First-principles data

Experiment gives InSb (cubic, F-43m) an electron affinity of 4.59 eV. Calculations on a (10-10)-oriented wurtzite InSb surface (P6_3mc, #186) (t_film = 15.9 Å) with PBEsol yield an E_vac − E_CBM of 4.1 eV.